According to optB88-vdW, La3PtCu in C2/m has a density of states within about 0.2 eV of the Fermi level of 0.941 states/eV per atom. At the r2SCAN+rVV10 level, the (010) facet of monoclinic Y3Sc7 in C2/m (t_film = 9.4 Å) shows a density of states within about 0.2 eV of the Fermi level of 2.439 states/eV per atom. At the GGA-PBEsol level, the (100) facet of tetragonal ZrIn3 in I4/mmm (t_film = 10.6 Å) shows a density of states within about 0.2 eV of the Fermi level of 0.741 states/eV per atom. According to HSE, the (0001) facet of hexagonal Co3PtNi3 in P6_3/m (t_film = 10.2 Å) has a density of states within about 0.2 eV of the Fermi level of 0.261 states/eV per atom, a spin polarisation near the Fermi level of -13.11 % and a largest spin moment on one atom of 2.357 μB. According to rMS-RPBEl, the (110) facet of cubic TaNbMoCr in F-43m (t_film = 8.9 Å) has a density of states within about 0.2 eV of the Fermi level of 1.056 states/eV per atom. At the HISS level, the (110) facet of tetragonal Y3PdCu2 in P4/mmm (t_film = 7.3 Å) shows a density of states within about 0.2 eV of the Fermi level of 0.661 states/eV per atom. At the HSE level, the (100) surface of Nb6WRh in I4/mmm (4.6 Å film) shows a density of states within about 0.2 eV of the Fermi level of 0.929 states/eV per atom. According to r2SCAN-L, a two-dimensional crystal of rhombohedral SiTe in R-3m (1-layer) has a density of states within about 0.2 eV of the Fermi level of 0.122 states/eV per atom. At the GGA-PBEsol level, the (11-20) facet of rhombohedral Ru2CoNi in R-3m (t_film = 6.5 Å) shows a density of states within about 0.2 eV of the Fermi level of 1.426 states/eV per atom, a spin polarisation near the Fermi level of -14.09 % and a largest spin moment on one atom of 1.623 μB. According to GGA-PBEsol, SrMgGe3 in Cmcm has a density of states within about 0.2 eV of the Fermi level of 0.331 states/eV per atom. At the GGA-PBEsol level, the (001) surface of ScAg2Zn in Cmcm (4.6 Å film) shows a density of states within about 0.2 eV of the Fermi level of 0.690 states/eV per atom. According to GGA-PBEsol, the (100) facet of monoclinic RuCu5 in C2/m (t_film = 3.8 Å) has a density of states within about 0.2 eV of the Fermi level of 0.864 states/eV per atom. According to GGA-PBEsol, the (110) surface of CoNiZn2 in Fm-3m (8.0 Å film) has a density of states within about 0.2 eV of the Fermi level of 1.015 states/eV per atom, a spin polarisation near the Fermi level of -38.03 % and a largest spin moment on one atom of 1.077 μB. According to HISS, Sb4Se3Te3 in Immm has a density of states within about 0.2 eV of the Fermi level of 0.466 states/eV per atom. At the TM level, the (110) surface of TiAgCuAl in P4mm (8.0 Å film) shows a density of states within about 0.2 eV of the Fermi level of 0.873 states/eV per atom. At the HSE level, the (11-20) facet of trigonal Ni3AuInBi in P3m1 (t_film = 6.6 Å) shows a density of states within about 0.2 eV of the Fermi level of 0.432 states/eV per atom.